{"formula": "Si3N4 on Si(111)", "case": "N atom (bonded to 3 Si at 1.76 to 1.80 Å; 5.1 Å from the defect's centre; 2.9 Å into the amorphous Si3N4 from the other interface) at an N vacancy (charge 0; spin moment 1 μB; 4.2 Å into the amorphous Si3N4 from the interface) in a stack", "xc": "HSE06 ΔSCF", "remark": "atoms' shifts narrowly missed their lab check; one small model of the interface; the mean of any spin-split line; atoms move off their sites", "core-level N 1s binding-energy shift (relative to the mean line inside the amorphous Si3N4 without the defect) [eV]": 0.15}
{"formula": "Ge(100)-(2×1), with one Cl on each dimer atom, after adsorbing 1.6 O per nm²", "case": "reaction 1/2 O2(g) → O(surface), 1.28 nm² cell", "xc": "RPBE//r2SCAN+rVV10", "remark": "r2SCAN+rVV10 missed its lab check on metals; a rebuilt layer, which a real surface needn't reach", "mean reaction energy (from zero up to this coverage) [eV]": -1.86, "mean reaction energy (from 0.8 per nm² up to this coverage) [eV]": -1.87}
{"formula": "the aqueous cleavage of the Si-N bond of SiCl(OH)2-NHSiH3 (a cluster model of nitride with leftover Cl) by H3PO4 with H3O⁺", "case": "3 further explicit waters, etchant at 1 mol/L, its parts already together, associative path", "xc": "LC-ωPBE-D3(BJ)/SMD//B3LYP-D4", "remark": "this method missed its lab check", "Gibbs energy of the reactant complex relative to the separated reactants (25 °C) [kJ/mol]": 24.0, "Gibbs energy of the first transition state relative to the separated reactants (Si-O forms, 25 °C) [kJ/mol]": 32.6, "Gibbs energy of the intermediate relative to the separated reactants (adduct, 25 °C) [kJ/mol]": 2.8, "Gibbs energy of the second transition state relative to the separated reactants (Si-N breaks, 25 °C) [kJ/mol]": 28.6, "Gibbs energy of the product complex relative to the separated reactants (25 °C) [kJ/mol]": -34.4}
{"formula": "2H-aluminium nitride", "case": "point defect Ir_Al, total magnetization (μB): 2 for q = 0, 3 for q = -1", "xc": "hybrid DFT (HSE06)", "remark": "such barriers missed their lab check, and real ones can be far lower", "classical capture barrier from the configuration-coordinate curves (electron capture at charge 0) [eV]": 0.47, "Marcus capture barrier (electron capture at charge 0) [eV]": 0.52, "Marcus capture barrier (hole capture at charge -1) [eV]": 1.25}